Calculations on Zr2RePd (#225) (compare: structure) with DFT (LDA) yield a V_LDA of 17.26 Å3/atom and a LDA formation energy of -0.478 eV atom⁻¹.

Calculations on KVO2(OH)2 (Fdd2) (compare: mixture) with DFT (LDA) yield a V_LDA of 12.20 Å3/atom and a LDA formation energy of -2.086 eV atom⁻¹.